Rb₂CaBr₄ (space group #12), sulfur atom occupying a bromine lattice site (SBr) (next to 2 Ca), 1 out of 20 | HSE06 hybrid DFT | substitution energy: 2.6 eV
NiZnAs(001) surface (space group #129), slab thickness = 22.1 Å | r2SCAN meta-GGA | density of states within about 0.2 eV of the Fermi level: 0.507 states/eV per atom
BaSr2Zn (space group C2/m), neutral O interstitial, 32-atom cell | r2SCAN+D3(BJ)-ATM | density of states within about 0.4 eV of the Fermi level: 0.894 states/eV per atom
KNaTl₂O₂ (space group #8) | DFT (PBEsol) (remark: without LO-TO splitting) | top optical phonon: 349 cm-1
MgCd₂ZnTe₄ (space group #25), neutral zinc vacancy (VZn), 32 atoms per supercell, pure elements as reference | r2SCAN meta-GGA | defect formation energy: 3.0 eV
tetragonal WO₃ (space group #130), tellurium atom occupying a tungsten lattice site (TeW), 1 out of 8 | DFT (PBEsol) | lattice constant a: 5.275 Å | lattice constant c: 7.691 Å | mean distance from the doped site to its 5 nearest neighbours: 1.905 Å | change in volume per atom: -1.299 %
Nb₂Si₃C₅ (space group #156) | r2SCAN meta-GGA | energy of formation: 0.0 eV/atom
Cu₂ZnO₄ (space group #160), neutral oxygen vacancy (VO) (site 2 of 4), simulation box of 28 atoms | HSE06 hybrid DFT | density of states within about 0.4 eV of the Fermi level: 0.280 states/eV per atom
Na₂In₂GeSe₆ (space group #9), neutral selenium vacancy (VSe) (site 2 of 6), 44 atoms per supercell, pure elements as reference | BEEF-vdW (remark: doubtful: it includes the strain energy of another functional's geometry) | defect formation energy: 1.0 eV
MgLaRu(101̄0) surface (space group #189), slab thickness = 6.3 Å | r2SCAN meta-GGA | calculated band gap: 0.0 eV
ramsdellite-type TiO₂, germanium atom occupying an oxygen lattice site (GeO) (site 2 of 2), 1 out of 16 | PBEsol+SOC | net spin moment of the cell: 1.998 μB | largest spin moment on one atom: 0.329 μB | largest orbital moment on one atom, in size: 0.008 μB
Mo₃Ru₂Ni(112̄0) surface (space group #187), slab thickness = 4.1 Å | r2SCAN meta-GGA (remark: doubtful) | density of states within about 0.2 eV of the Fermi level: 1.057 states/eV per atom
NiAu₅, (100)-cut slab, thickness ≈ 13 Å, indexed as {100} in the underlying tetragonal cell, Ag substituted for the outermost Au | HSEsol+SOC (remark: doubtful) | work function: 4.4 eV
ThMn₁₂ (space group #139), molybdenum atom occupying a manganese lattice site (MoMn) (14-fold site), 1 out of 24 | optPBE-vdW (remark: doubtful: it includes the strain energy of another functional's geometry) | substitution energy: 0.0 eV
NiCl₂ (space group #186), sulfur atom occupying a chlorine lattice site (SCl) (site 2 of 2), 1 out of 16 | PBEsol+DMFT | largest lasting moment of a d shell in the paramagnet: 1.869 μB | largest instantaneous moment of a d shell: 1.906 μB
LiNbO₂(112̄0) surface (space group #160), slab thickness = 7.2 Å | DFT (PBEsol) | calculated smallest direct gap: 0.357 eV
CsSnSb(010) surface (space group #12), slab thickness = 8.9 Å | r2SCAN meta-GGA | mean distance to the nearest neighbour: 3.195 Å | distance between the film's outermost nuclei: 7.495 Å | shortest distance between two atoms: 2.769 Å
Fe3CoPt4 (space group P4/mmm) | DFT (PBEsol) | bulk modulus: 238 GPa
VRh (space group #10) | PET-OMat-S (machine-learned potential) | lowest optical phonon at the zone centre (negative if imaginary): 112.0 cm⁻¹
Y₂NiAl₈ (space group #123), neutral nickel-on-aluminum antisite (NiAl) (site 3 of 3), 33 atoms per supercell, pure elements as reference | HSE06 hybrid DFT (remark: doubtful: it includes the strain energy of another functional's geometry) | defect formation energy: 0.3 eV
Ga3N2P (space group Imm2), (100) surface, 8.5 Å film | r2SCAN+D3(BJ) | electron affinity: 3.8 eV
MgZnGa4O8 (space group C2/m), Cd substituting for Ga (4-fold site), 1 in 8 | HSE06 hybrid DFT | calculated widest gap near the Fermi level: 2.234 eV | calculated gap between filled and empty levels: 0.535 eV | net spin moment of the cell: 1 μB | largest spin moment on one atom: 0.321 μB; vs lab value: undoped Zn0.5Mg0.5Ga2O4 (alloy, spinel, Fd-3m): optical gap = 4.75 eV (single crystal, optical absorption)
AgCu₅ (space group #65), manganese atom occupying a copper lattice site (MnCu) (site 2 of 3), 1 out of 30 | r2SCAN meta-GGA | density of states within about 0.4 eV of the Fermi level: 0.298 states/eV per atom | spin polarisation near the Fermi level: -5.30 % | net spin moment of the cell: 4.401 μB | largest spin moment on one atom: 4.084 μB
Ba₂SnTe₃ (space group #15) | r2SCAN meta-GGA (remark: doubtful) | hole mass (harmonic mean over directions): 1.270 m_e